Simulation summary

Q: What does r²SCAN+rVV10 give for the band of the bend of OH bonded to two Al (the higher in wavenumber of 2 such; 2 modes per cell) at the reacting site after the step O-H* + HfBr4 → O-HfBr3* + HBr on (0001)-oriented α-Al₂O₃ with a hydroxylated surface (15.3 bridging OH sites/nm²) (1.4 nm² cell) (remark: not checked against measurements; the product may have lower forms)?
A: The infrared intensity (per cell, field normal to the surface) is 37 km/mol.

Task: estimate the r²SCAN-D4/SMD//B3LYP-D4 result for the aqueous-phase hydrolysis of the In-N linkage by water in the InCl₂(H₂O)-NHIn(OH)₂(H₂O) cluster representing InN (3 further explicit waters, in pure water, hydrolysis) (remark: this method missed its lab check; the change with temperature is unreliable; the metal has fewer neighbors than in many solids, so may react far more easily than its film; the metal may hold too few waters; ωB97M-V's barriers on metals are below measured ones; forms with a further bridge, which can be much lower, were left out).
Answer: log10 of the Eyring rate per bond in s⁻¹ (80 °C, in pure water) 4.2 and log10 of the Eyring rate per bond in s⁻¹ (160 °C, in pure water) 6.1

Task: estimate the r²SCAN+rVV10 result for a surface Si atom (bonded to 3 Si, and to C of the adsorbate; 1.3 Å below the adsorbate-free surface's top heavy atom) beside reacted CO (inserted into a surface Si-Si bond) on bare silicon (111) in the adatom and rest-atom (2×2) reconstruction (coverage 0.65 per nm²) (remark: the real surface's full reconstruction is left out; other products may be lower).
Answer: shortest bond length Si-Si 2.39 Å, longest bond length Si-Si 2.40 Å and bond length Si-C (to the adsorbate) 1.97 Å

Task: estimate the PBEsol ΔSCF on r²SCAN+rVV10 geometries result for a surface Ga atom (bonded to 3 As, and to N of the adsorbate; 0.6 Å below the adsorbate-free surface's top heavy atom) beside intact adsorbed NH3 on bare In0.5Ga0.5As(110) (coverage 0.69 per nm²) (remark: its lab check passed, but had no case like this; the alloy is an ordered stand-in).
Answer: core-level Ga 2p3/2 binding-energy shift (relative to the substrate's own line) 0.04 eV

Task: estimate the r²SCAN ΔSCF on HSE06 geometries result for a Ga atom (bonded to 4 O at 1.79 to 1.92 Å; 2.3 Å from the defect's centre; 2.0 Å into the amorphous InGa3Zn2O8 from the interface) at an O vacancy with added 2 F (charge 0; 2.4 Å into the amorphous InGa3Zn2O8 from the interface) in a stack of amorphous HfO2 on amorphous InGa3Zn2O8 (remark: atoms' shifts narrowly missed their lab check; one small model of the interface).
Answer: core-level Ga 2p binding-energy shift (relative to the same atom without the defect) 0.36 eV

Q: What does PBEsol ΔSCF on r²SCAN+rVV10 geometries give for a Mo atom (bonded to 6 C, and to Ga of the surface) of intact adsorbed Mo(CO)6 on clean (101̄0)-oriented GaN surface (coverage 1.01 per nm²) (remark: not checked against measurements; less sure for a transition metal in a compound)?
A: The core-level Mo 3d5/2 binding-energy shift (relative to Mo bonded to 6 C in gaseous hexacarbonylmolybdenum) is -0.96 eV.

Q: What does RPBE give for Ti substituting for Sc at the coincidence interface of Al3Sc(111) with Ti(0001) (one solute atom per 0.87 nm², matched at 1:4 surface cells, rotated by 0°, Ti strained by -1.6% and -1.6%) (remark: not checked against measurements; an idealized interface, with no sites tried inside the Ti)?
A: The segregation energy from a substitutional site in bulk Al3Sc (negative if bound) (most stable site) is -0.31 eV.

Q: What does LAK on r²SCAN geometries give for a hydroxyl's H at interstitial H (charge +1) in non-crystalline In–Ga–Zn oxide with [In]:[Ga]:[Zn] = 3:1:2 (remark: such values missed their lab check, which had only other elements; a learned potential made the glass; some sites aren't minima in HSE06; some sites include a lasting rearrangement of the glass)?
A: The size of the quadrupole coupling C_Q of ²H (mean over the 6 sites where its O is bonded to 3 In) is 0.249 MHz.

Q: What does PBEsol on rescaled r²SCAN geometries (VASP) give for interstitial sodium at a coherent (111) twin boundary in Ga1 P1 [No. 216] (a rotation twin, charge +1) (remark: not checked against measurements; uncertain by about 0.005 eV from the potential step across the fault)?
A: The segregation energy (on the lowest site in the fault, negative if bound, from the side of the polar fault on which the guest's energy is lower) is -0.520 eV.

Q: What does r²SCAN+rVV10 give for wurtzite AlN with 25% Dy on the cation sublattice (stress-free, one quasi-random Al36Dy12N48 cell, lowest unconstrained path found for polarization reversal in 48 formula units) (remark: not checked against measurements)?
A: The switching barrier is 61.4 meV per formula unit.

Q: What does r²SCAN + transition-state theory give for H interstitial in amorphous In-Zn-O (In:Zn = 5:1) (174-atom sample no. 7) (remark: a learned potential made the glass; the activation energy is too high, to judge by measurements)?
A: The log10 of the diffusivity's Arrhenius prefactor in cm²/s (charge +1, 100 to 400 °C) is -2.0.

Task: estimate the r²SCAN+rVV10 on rev-vdW-DF2 geometries result for an ordered monolayer of the thiol C11H24S (R-SH → RS* + H*, R = undecyl, H* on a surface anion) on unpassivated (110) face of rutile-structured TiO₂ (3.49 molecules per nm², 2 per cell) (remark: not checked against measurements; sensitive to the slab's thickness; protons moved, so the layer isn't quite the equation's product).
Answer: reaction energy per molecule (from the uncoated surface and the gas, negative if favourable) -1.80 eV

Q: What does HSE give for a Ce_Dy center in Dy2 O3 [No. 206] (on the 8a site with 6 O neighbours at a mean 2.28 Å) (remark: a charge may not be stable; not checked against measurements)?
A: The lowest stable charge is -1 e.

Task: estimate the harmonic transition-state theory on r²SCAN+rVV10//rev-vdW-DF2 result for the reaction Zr(cyclo[CCHCHCHCH])(Cp)* → Zr(Cp)* + cyclo[CCHCHCHCH]* on Si-terminated ZrSi2(021) (axes c < a < b) (remark: the same calculation in rev-vdW-DF2 missed its lab check on barriers).
Answer: log10 of the forward rate constant in s⁻¹ (200 °C) -7.3, log10 of the forward rate constant in s⁻¹ (300 °C) -3.7, log10 of the forward rate constant in s⁻¹ (400 °C) -1.1 and log10 of the backward rate constant in s⁻¹ (300 °C, per site at unit coverages) 1.0

Q: What does RPBE-D3(0) on r²SCAN+rVV10 geometries give for single Se atom on free-standing h-BN (monolayer), four-atom vacancy of one N and its three neighbours, 6 rim atoms → O (where it lands)?
A: The net spin moment is 2 μB.

Task: estimate the rev-vdW-DF2 on r²SCAN+rVV10 geometries result for one HCl molecule in TiSi₂O₆ glass (at one cell's bottleneck, in a ring of 1 Ti, 7 Si and 8 O atoms, centred 1.76 Å from the nearest atom of the undisturbed glass, closest contact H to O 1.69 Å) (remark: not checked against measurements; a learned potential made the glass; bonds of the glass change; for the intact gas, which may also react with the glass; counted from a lower form of the glass).
Answer: barrier to permeation (highest point of the easiest path through the glass, relative to the free gas) 2.25 eV and barrier to diffusion (highest point of the easiest path through the glass, relative to the lowest site) 2.44 eV

Task: estimate the B3LYP-D4/C-PCM result for the reaction of H₃PO₄ with GaCl₂(H₂O)–NH₂ (model compound for GaN) that cleaves the Ga–N linkage in aqueous solution (3 further explicit waters, etchant at 1 mol/L, a path on which the metal first binds the new group) (remark: this method missed its lab check; the metal has fewer neighbors than in many solids, so may react far more easily than its film; the metal may hold too few waters; ωB97M-V's barriers on metals are below measured ones).
Answer: Gibbs energy rise at 25 °C (between the two points that set ωB97M-V's barrier) 37.6 kJ/mol

Q: What does r²SCAN ΔSCF on r²SCAN+rVV10 geometries give for a C atom (bonded to H and 2 C; one of 3 alike) of intact adsorbed pyridine on hydroxylated (0001) surface of wurtzite ZnO with 5.6 bridging OH groups per nm² (coverage 0.92 per nm²) (remark: the slab has an unscreened polarization field; the slab's own field lowers the top's lines by roughly 0.2 eV against the substrate's; a bond of the surface opens; less sure, as electrons probably drifted into a level that the hole pulls down)?
A: The core-level C 1s binding energy (from the vacuum level of the adsorbate-free surface, calibrated to one measured line) is 289.50 eV.

Task: estimate the HSE06 on r²SCAN geometries result for an O atom (bonded to 1 In, 1 Ga and 1 Zn; 2.87 Å from the defect) at an O vacancy with one H 3.5 Å away (charge -1; as H on metal; the missing O was bonded to 3 In and 1 Ga; the metals nearest to the vacant site are In at 1.6 Å, In at 1.8 Å, In at 2.2 Å, Zn at 3.5 Å and Ga at 3.6 Å) in amorphous InGaZnO4 (remark: such values missed their lab check; a learned potential made the glass; metals trap two of the electrons, and in HSE06 such forms are almost never as stable as charge +1).
Answer: quadrupole coupling C_Q of ¹⁷O 4.10 MHz

Task: estimate the B2GP-PLYP-D3(BJ)//ωB97X-D3(BJ) result for electron attachment to an isolated WCl₅(NiPr₂) molecule with dissociation into neutral WCl₅ and the NiPr₂⁻ anion (remark: not checked against measurements).
Answer: thermochemical threshold energy at 0 K 1.63 eV

Q: What does binary-encounter-Bethe (BEB) theory on Hartree-Fock orbitals with an ωB97M-V threshold give for gaseous CaI (name: calcium monoiodide) (remark: this method missed its lab check)?
A: The peak total electron-impact ionization cross section is 11.2 Å².

Task: estimate the r²SCAN+rVV10 result for the band of the P-Si stretch of Si bonded to three C and P (one mode per cell) at the reacting site after the step SiMe3(NMe2) → SiMe3* + NMe2* on bare InP(110) (1.5 nm² cell) (remark: the product may have lower forms).
Answer: mean length of the stretching bonds 2.270 Å and Cartesian force constant between the bond's two atoms (along the bond) 8.1 eV/Å²

Task: estimate the r²SCAN+rVV10 on r²SCAN geometries result for an added Ni atom in a-Al₃O₃N (Fermi level at mid-gap) (remark: not checked against measurements; a learned potential made the glass).
Answer: most stable charge state 1 e

Q: What does r²SCAN-D4/SMD//B3LYP-D4 give for Si–Ge bond cleavage in SiH₂(GeH₃)-GeH₃ (a cluster model of SiGe) by HF together with H₃O⁺ in aqueous solution (3 further explicit waters, etchant at 1 mol/L, its parts already together, associative path) (remark: this method missed its lab check; ωB97M-V's barriers for Ge and SiGe are far above those from measured etch rates)?
A: The Gibbs energy barrier at 25 °C (largest rise from the reactants or any minimum reached first) is 134.5 kJ/mol and the log10 of the Eyring rate per bond in s⁻¹ (25 °C, 1 mol/L of preassociated etchant) is -10.8.

Task: estimate the transition-state theory on r²SCAN+rVV10 result for the etch step CCl4(g) → CCl3 (near the surface, with no covalent bond to it) + Cl (on 1 W), where the CCl3 is held as a cation (CCl4 breaking its C-Cl bond) on bare m-WO₃(001) surface (1.08 nm² cell) (remark: not checked against measurements; the saddle may be that of another motion).
Answer: log10 of the rate of crossing the barrier in s⁻¹ (from the gas at 1 Torr, per free site, 25 °C) -10.3, log10 of the rate of crossing the barrier in s⁻¹ (from the gas at 1 Torr, per free site, 250 °C) -5.0, log10 of the rate of crossing the barrier in s⁻¹ (from the gas at 1 Torr, per free site, 600 °C) -2.1, log10 of the rate constant of crossing the barrier in s⁻¹ (from the adsorbed state, 25 °C) -7.8, log10 of the rate constant of crossing the barrier in s⁻¹ (from the adsorbed state, 250 °C) 1.1 and log10 of the rate constant of crossing the barrier in s⁻¹ (from the adsorbed state, 600 °C) 5.8

Q: What does r²SCAN with HSE06 band edges give for a Sn_Se center in ordered Mg₀.₁₂₅Zn₀.₈₇₅Se [No. 216] (an ordered alloy, on the 16e site with 4 Zn neighbours at a mean 2.47 Å) (remark: may be too deep)?
A: The zero phonon line (electron capture at charge +1) is 1.31 eV, the relaxation energy (electron capture at charge +1) is 0.46 eV, the mean phonon energy (electron capture at charge +1) is 21 meV, the lower bound on the Huang Rhys factor (electron capture at charge +1) is 21.9, the classical barrier to nonradiative capture (electron capture at charge +1) is 0.39 eV and the emission width at 300 K (electron capture at charge +1) is 0.37 eV.

Task: estimate the PW6B95-D3(BJ)//ωB97X-D3(BJ) result for the reactant complex for protolysis of Co(acac)2 by CH₃CH(CH₃)OH in the gas phase, releasing Hacac and leaving Co(CH₃CH(CH₃)O)(acac) (quartet; Hacac: acetylacetone (enol), acac: acetylacetonate) (remark: not checked against measurements).
Answer: enthalpy at 298 K relative to the separated reactants -30.6 kJ/mol

Q: What does r²SCAN give for an In atom (bonded to 6 O; to 7 O without the defect; 2.52 Å from the defect) at an O vacancy (charge +2; the missing O was bonded to 4 In; nearest metals In at 2.2 Å, In at 2.4 Å, In at 2.5 Å, In at 2.7 Å and In at 3.6 Å) in amorphous In-Ga-Zn oxide (In:Ga:Zn = 4:1:1) (remark: not checked against measurements; a learned potential made the glass; without the cell's charged background, about 0.2 eV higher per unit of positive charge; with the core hole its sign may differ)?
A: The initial-state In 1s binding-energy shift (relative to its element's mean in the defect-free film) is 0.11 eV and the initial-state In 1s binding-energy shift (relative to the same atom without the defect) is 0.24 eV.

Task: estimate the r²SCAN+rVV10 result for an O atom (bonded to H and C; donating an H bond to O) of intact adsorbed acetic acid on hydroxylated monoclinic HfO2(001), with 7.6 bridging OH per nm² (coverage 0.95 per nm²) (remark: at best metastable, as a reacted form is lower).
Answer: bond length O-H 1.03 Å, bond length O-C 1.30 Å, hydrogen-bond length from H to its acceptor (donated to O) 1.54 Å and height above the adsorbate-free surface's top heavy atom 2.3 Å

Q: What does ωB97M-V/C-PCM//B3LYP-D4 give for Ge–Si bond cleavage in GeH₂(SiH₃)-SiH₃ (a cluster model of SiGe) by HF₂⁻ in aqueous solution (4 further explicit waters, etchant at 1 mol/L, direct path with no adduct) (remark: this method missed its lab check; the change with temperature is unreliable; ωB97M-V's barriers for Ge and SiGe are far above those from measured etch rates)?
A: The log10 of the Eyring rate per bond in s⁻¹ (80 °C, 1 mol/L of etchant) is -11.7.

Q: What does DD-RSH-CAM give for a Rh_Al center in ordered AlSb₀.₅As₀.₅ [No. 115] (an ordered alloy)?
A: The highest stable charge is 1 e and the lowest stable charge is -1 e.

Q: What does binary-encounter-Bethe (BEB) theory on G0W0 levels//ωB97X-D3(BJ) give for gaseous Ru(CO)(NH3) (name: ammine(carbonyl)ruthenium) (remark: not checked against measurements)?
A: The total electron-impact ionization cross section at 50 eV is 15.0 Å², the total electron-impact ionization cross section at 70 eV is 15.6 Å², the total electron-impact ionization cross section at 100 eV is 15.1 Å², the total electron-impact ionization cross section at 200 eV is 12.1 Å², the total electron-impact ionization cross section at 500 eV is 7.24 Å² and the total electron-impact ionization cross section at 1000 eV is 4.41 Å².